DFT results

With HSE06, we obtain for HfZr3O8 (space group P1, no. 1) a calculated least direct gap of 5.74 eV.

Calculations on the (110) surface of Cu2InSe2S (space group C2/m) with r2SCAN yield a surface energy of 0.3 J/m².

Calculations on the (100) facet of NaGeNbO5 (space group P21/c, no. 14) with r2SCAN+rVV10 (remark: about 1.5 eV less on a face of like energy) yield a semilocal electron affinity of 5.77 eV and a semilocal ionisation energy of 9.54 eV.

Calculations on Co2Ir (space group Cm) with r2SCAN yield a shear modulus of 121 GPa and a Young's modulus of 314 GPa.

With r2SCAN+rVV10, we obtain for chalcopyrite BeGeAs2 an energy of formation of -0.2 eV per atom.

Calculations on the (010) facet of SrMg9Cu3 (space group C2/m, no. 12) with r2SCAN (remark: on the SrMgCu side of (010), next to Cu and Mg) yield an energy of H2's fragments side by side in r2SCAN of -0.85 eV.

With r2SCAN, we obtain for Sc2AgGe2 (space group P4/mbm, no. 127) a volume of 19 Å³ per atom.

With r2SCAN+U, we obtain for α-silver metavanadate (space group C2/c, no. 15) a net moment of 0.0 μB per atom.

With HSE06, we obtain for Ba16CrGe16Si15 (space group R3, no. 146) a calculated band gap of 0.0 eV.

Calculations on thallium tetracyanoborate (space group I41/a, no. 88) with r2SCAN+rVV10 yield a bulk modulus of 16 GPa.

Calculations on ZnGa4As4S (space group R3m) with r2SCAN yield an energy of formation of -0.5 eV per atom.

With r2SCAN+rVV10, we obtain for Ta3Te4Se2 (space group C2/m, no. 12) a net moment of 0.0 μB per atom.

With r2SCAN, we obtain for dreyerite (bismuth vanadate) a depth of the self-trapped electron's level of 1.04 eV and an electron self-trapping energy of 0.47 eV.

Calculations on ZrFe6Sn6 (space group P6/mmm) with r2SCAN yield a shear modulus of 67 GPa and a Young's modulus of 168 GPa.

With PBEsol, we obtain for the (221) facet of TiZn2Ge (space group P4/mmm, no. 123) a surface energy of 1.4 J/m².

With r2SCAN, we obtain for TaNb5C4 (space group C2/m, no. 12) an elongation of the equilibrium shape of 1.03, a flatness of the equilibrium shape of 1.025, a share of the equilibrium shape on its main form of face of 49 %, a mean surface energy of the equilibrium shape of 2.31 J/m², a formation energy of a 5 nm particle of -0.351 eV per atom and a sphericity of the equilibrium shape of 0.86.

With r2SCAN, we obtain for the (110) facet of PtBiSb (space group P213, no. 198) a surface energy of 0.9 J/m².

Calculations on the (210) facet of HfNiSi (space group Pnma, no. 62) (no spin) with r2SCAN yield a surface energy of 2.2 J/m².

With PBEsol, we obtain for Sr2Pt4In3 (space group Cmce, no. 64) (metal: Sr) a reduction limit against Sr of 0.58 V, a capacity for Sr of the first step of reduction of 31 mAh/g, an oxidation limit against Sr of 0.70 V and a capacity for Sr of the first step of oxidation of 19 mAh/g.

With r2SCAN, we obtain for Ag2MgGeO4 (space group I-4, no. 82) a volume of 14 Å³ per atom.

With RPBE, we obtain for the (10-10) facet of La3AgGeSe7 (space group P63, no. 173) an adsorption energy of H by RPBE of 0.66 eV.

With r2SCAN, we obtain for KNaCl2 (space group R-3m, no. 166) a net moment of 0.0 μB per atom.

With r2SCAN+rVV10, we obtain for Ba4Sb2O (space group I4mm) an energy of formation of -1.8 eV per atom.

Calculations on the (331) facet of LaY15Au16 (space group Fm-3m, no. 225) with r2SCAN yield a surface energy of 1.1 J/m².

Calculations on the (10-10) facet of CrSi2-type tantalum digermanide with r2SCAN yield a work function of 4.3 eV.

With r2SCAN, we obtain for the (111) facet of orthorhombic gadolinium molybdate a surface energy of 0.5 J/m².

Calculations on CaSn2O3 (space group Pnma, no. 62) with r2SCAN yield an electronic permittivity by r2SCAN of 6.12.

Calculations on GaGeO3 (space group P-31m) with r2SCAN, without spin-orbit coupling, at 300 K yield a density-of-states mass of the electrons of 0.30 mₑ and a density-of-states mass of the holes of 1.89 mₑ.

With r2SCAN+rVV10, we obtain for interstitial Cu in Hg2CdSe3 (space group Cc) (remark: with the framework broken) a binding energy of one added Cu atom of -1.04 eV.

With r2SCAN, we obtain for Ir3Ge (space group I4/mcm, no. 140) an elongation of the equilibrium shape of 1, a flatness of the equilibrium shape of 1.02, a share of the equilibrium shape on its main form of face of 49 %, a mean surface energy of the equilibrium shape of 2.237 J/m², a formation energy of a 5 nm particle of 0.153 eV per atom and a sphericity of the equilibrium shape of 0.96.

Calculations on the (010) facet of Sc5Sn4 (space group Pnma, no. 62) with r2SCAN yield a work function of 4.8 eV.

Calculations on CaIrSi3 (space group I4mm, no. 107) with r2SCAN yield a net moment of 0.0 μB per atom.